Calculated properties

## Mo4C3 (Cmmm)
r2SCAN+SOC results
density of states within about 0.2 eV of the Fermi level: 0.406 states/eV per atom

## K3AuC4N4 (R3c)
PBEsol results
remark: doubtful
hole mass (harmonic mean over directions): 8.500 m_e